Crystal	Space group	Theory	Result
Cu2 Ni1 O5 Si1	C2/m, monoclinic	r2SCAN+U	phonon mean free path at 50% cumulative lattice thermal conductivity at 300 K (BTE, r2SCAN+U) 75.3 nm; Γ_4ph/Γ_total of heat-carrying phonons at 300 K (r2SCAN+U, BTE) 9.2 %
Cr1 Mo1 O4	C2/m, monoclinic	r2SCAN+U	phonon mean free path at 50% cumulative lattice thermal conductivity at 300 K (BTE, r2SCAN+U) 70.5 nm; Γ_4ph/Γ_total of heat-carrying phonons at 300 K (r2SCAN+U, BTE) 5.7 %
Mo1 O3 Y1	Pnma, orthorhombic	r2SCAN+U	phonon mean free path at 50% cumulative lattice thermal conductivity at 300 K (BTE, r2SCAN+U) 2.1 nm; Γ_4ph/Γ_total of heat-carrying phonons at 300 K (r2SCAN+U, BTE) 24.5 %; κL/κL,bulk for 50 nm grains at 300 K (r2SCAN+U) 87.3 %
Ni₃(AsO₄)₂ (nickel arsenate)	Cmce, orthorhombic	r2SCAN+U	phonon mean free path at 50% cumulative lattice thermal conductivity at 300 K (BTE, r2SCAN+U) 80.4 nm; Γ_4ph/Γ_total of heat-carrying phonons at 300 K (r2SCAN+U, BTE) 2.7 %